Calculated properties

ferroelectric Pca2_1 ZrO2(001) film sandwiched between Mo(110) electrodes under short-circuit conditions, 8 cation planes thick, bcc Mo strained to fit the film, abrupt single-domain model, polarization counted from cubic fluorite, with 1/2 H added for each outermost cation at its top interface, polarized away from the top interface by r2SCAN+rVV10 (remark: not checked against measurements) => zero-field OOP polarization of the mid-film geometry (ref. cubic fluorite) 51.9 μC cm⁻², electric displacement at the centre of the film 51.4 μC cm⁻², εzz at the film center (relative to bulk at the same in-plane lattice) 0.0 %, bulk ⟨Δz⟩ (mean out-of-plane polar cation–anion offset) 0.29 angstrom